Computed values

- SrMgSi [P4/nmm]: PET-OMAD-S (machine-learned potential) G_H 32.41 GPa, aggregate Young's modulus Y (VRH) 77.51 GPa, C11 93.73 GPa, C12 10.76 GPa, C13 25.34 GPa, C33 72.17 GPa
- La4AgAuCu2Se8 [P2], +1.5% uniaxial strain along [010]: PBEsol longest Cu–neighbour distance in the first coordination sphere 2.420 Å, mean transverse strain ε_trans -0.520 %
- intermetallic NiFe [C2/m], -0.75% biaxial strain in the (100) plane: LDA N(E) within ~0.2 eV of E_F 0.898 states/eV per atom, mean Fermi velocity ⟨v_F⟩ 2.927 10⁵ m/s, degree of spin polarisation around E_F -61.39 %, largest atomic spin magnetic moment 2.610 Bohr magnetons; vs lab value: unstrained Fe0.5Ni0.5 (alloy, Fm-3m): ordered moment 2.6 μB (for Fe, neutron diffraction and magnetometry)
- Li4Fe4As3Bi [P4mm], spins alternating (100) planes: rVV10 N(E) within ~0.4 eV of E_F 0.526 states/eV per atom, largest atomic spin magnetic moment 1.404 Bohr magnetons